Sc2VAsO8 in I-4m2
functional: mBEEF
E_form: -2.84 eV per atom

Y₃Sc₃In₂N₈ in Pm, no. 6, v_In⁰ center (site 2 of 2), 32-atom supercell, referenced to the pure elements
functional: r2SCAN+D3(BJ)-ATM
formation energy: 5.79 eV